First-principles data

MACE-MPA-0 (machine-learned potential) run on Mg2HgZn2Te5 (R3m) finished: ΔHf = -0.58 eV/atom
GAM run on Ba3Sr3Pb2SbGe3 (C2) finished: ΔHf = -0.26 eV/atom
vdW-DF2 run on Ti2WAl2 (P4/mbm) finished: ΔHf = -0.20 eV/atom
LDA run on Pb4STe3 (R3m) (remark: doubtful: it includes the strain energy of another functional's geometry) finished: ΔHf = -0.38 eV/atom
PBEsol run on K2SrTa2O7 (I4/mmm) finished: ΔHf = -2.84 eV/atom
r2SCAN run on V7Ir (I4/mmm) finished: ΔHf = -0.31 eV/atom
MACE-MPA-0 (machine-learned potential) run on Fe2CuPdTe8 (C2/m) finished: ΔHf = -0.16 eV/atom
r2SCAN run on TiIrGa (P63/mmc) finished: ΔHf = -0.78 eV/atom